Calculated properties

Compound & Space group & System & Theory & Theoretical E$_{gap}$ [eV] \\
\hline
Ba3ZrSn2O9 & P-3m1 & - & DFT-HSE06 & 4.58 \\
rhombohedral Si$_2$CGe & R3m & (11-20) facet, film 3.4 angstroms in thickness & DFT-PBE & 0.61 \\